Computed values

## intermetallic CuZnBi (F4̄3m, No. 216), neutral Cu vacancy defect (Vac_{Cu}), 24-atom simulation cell
DFT-PBEsol results
density of states within about 0.4 eV of the Fermi level: 0.342 states/eV per atom

## Ti8C3N5 (P-1)
HISS results
density of states within about 0.4 eV of the Fermi level: 0.265 states/eV per atom

## post-perovskite calcium ruthenium trioxide, In-on-Ru substitution (In_{Ru}), 1 of 6 replaced
r2SCAN+SOC results
density of states within about 0.4 eV of the Fermi level: 0.625 states/eV per atom

## lead tin mercury sulfide (Pb₂Sn₃HgS₆) (P1, No. 1)
DFT-PBEsol results
lattice constant a: 4.114 Å
lattice constant b: 8.320 Å
lattice constant c: 9.076 Å

## Ag5InF8 (I-4), neutral F interstitial, 28-atom cell
HSEsol results
theoretical widest gap near the Fermi level: 1.033 eV
theoretical gap between filled and empty levels: 0.756 eV
net spin moment of the cell: 1 μB
largest spin moment on one atom: 0.431 μB

## ordered Rb₀.₄Na₀.₆Br (C2/m, No. 12), neutral Rb vacancy defect (Vac_{Rb}), relative to the pure elements, supercell of 30 atoms
DFT-PBEsol results
defect formation energy: 4.71 eV

## VSiSb (P4/nmm, No. 129), neutral vanadium vacancy defect (Va_{V}), 24-atom simulation cell
DFT-PBEsol results
density of states within about 0.4 eV of the Fermi level: 0.389 states/eV per atom

## RbScGeBr₆ (P312, No. 149)
DFT-PBEsol results
theoretical widest gap near the Fermi level: 2.719 eV
theoretical gap between filled and empty levels: 2.719 eV